SrGa2P2 (R-3m, no. 166)
functional: HSE06 hybrid DFT
remark: without LO-TO splitting
ω_max(Γ): 320 cm^-1

LaCuTe (P4/nmm)
functional: PET-OMat-S (machine-learned potential)
average volume per atom: 27.6 Å^3/atom

6H-ZnS (P6_3mc, no. 186), external pressure of 4.5 GPa
functional: r2SCAN meta-GGA
lowest zone-centre optic mode frequency (negative when imaginary): 41.68 cm^-1
direction-averaged optical dielectric constant: 5.439
long-wavelength refractive index n∞ averaged over polarisation directions: 2.332
linear birefringence (e-ray index minus o-ray index): 0.010
lab value: ZnS (phase not stated) at ambient pressure: electronic permittivity 5.13, refractive index 2.37 (mean index); ZnS (wurtzite, P63mc) at ambient pressure: size of the birefringence 0.004 (single crystal, at 1400 nm)

MgCdZnTeSe2 (C2, no. 5)
functional: GGA-PBEsol
electron band mass: 0.10 m0

Sn3Si7 (I-4m2), -1% biaxial strain in the (001) plane
functional: r2SCAN meta-GGA
lowest zone-centre optic mode frequency (negative when imaginary): 36.13 cm^-1

Cs2Rb2BeAsP (R3m, no. 160), (0001)-plane biaxial strain: +0.75%
functional: GGA-PBEsol
remark: without LO-TO splitting
ω_max(Γ): 812 cm^-1

GeSi3C4 (P-4m2, no. 115)
functional: r2SCAN meta-GGA
εs: 10.0

Cs2SrMgBi2 (P-4m2, no. 115)
functional: r2SCAN meta-GGA
calculated minimum vertical band gap: 1.049 eV

Hf2TaSn (Cmcm, no. 63)
functional: MACE-MPA-0 (machine-learned potential)
lowest zone-centre optic mode frequency (negative when imaginary): 59.05 cm^-1

Ba2HgGe (Fm-3m)
functional: PET-OMAD-S (machine-learned potential)
formation energy: -0.54 eV atom⁻¹

orthorhombic MgGeN2
functional: r2SCAN+D3(BJ)-ATM
remark: doubtful: it includes the strain energy of another functional's geometry
formation energy: -0.78 eV atom⁻¹

WVSi2 (P-6m2)
functional: PET-OMAD-S (machine-learned potential)
lowest zone-centre optic mode frequency (negative when imaginary): 166.4 cm^-1

PrOF (P4/nmm)
functional: SevenNet-l3i5 (machine-learned potential)
remark: without LO-TO splitting
ω_max(Γ): 495 cm^-1

LiSrP (P-6m2, no. 187), (11-20)-plane biaxial strain: +1.2%
functional: DFT-LDA
remark: without LO-TO splitting
ω_max(Γ): 446 cm^-1

V2CGe MAX phase, external pressure of 3 GPa
functional: HSE06 hybrid DFT
average volume per atom: 11.3 Å^3/atom

VInSbF6 (P3), +2% biaxial strain in the (0001) plane, other dimensions held
functional: PBEsol+DMFT
largest persistent d-electron local moment in the paramagnet: 2.971 μB
instantaneous d-shell moment (maximum over sites): 3.004 μB

RhNi3Al4 (Im-3m, no. 229)
functional: LAK
average volume per atom: 12.5 Å^3/atom

LiCdPTe4 (I-4, no. 82), -1.6% [110] uniaxial strain
functional: HSE06 hybrid DFT
unit-cell parameter c: 10.66 angstrom
theoretical density: 4.590 g/cc
average nearest-neighbor distance: 2.552 angstrom
distance from cadmium to the closest atom in its first coordination shell: 2.836 angstrom
distance from Cd to its farthest first-shell neighbor: 2.839 angstrom
mean transverse strain ε_trans: 0.528 %

Si2STe3 (Cm, no. 8)
functional: rVV10
remark: doubtful: the gap is so narrow that the bands may be inverted
electron band mass: 0.46 m0

Ag2Cu2Al5In3 (Fmm2)
functional: PET-OMat-S (machine-learned potential)
isotropic shear modulus μ (Hill approximation): 22.85 GPa
modulus of elasticity (Hill average): 61.37 GPa
largest normal-mode wavenumber at the simulation cell's Brillouin-zone center: 266.1 cm^-1
ΔH_mix relative to AgCuIn4 (P4/mmm) and AgCuAl4 (P4/mmm): 60.02 meV atom⁻¹
Poisson's ratio (Hill): 0.343
longitudinal acoustic velocity (polycrystalline average): 4.057 km s⁻¹

CdZnSeTe (P3m1, no. 156)
functional: BLYP
average volume per atom: 30.9 Å^3/atom

CdTiSeO6 (P312)
functional: GGA-PBEsol
calculated minimum vertical band gap: 1.796 eV

Ba4SbICl4 (Cm, no. 8)
functional: TPSSh
calculated E_gap: 2.25 eV

chalcopyrite MgSiAs2 (I-42d, no. 122), (110)-plane biaxial strain: -1%
functional: GGA-PBEsol
average volume per atom: 23.1 Å^3/atom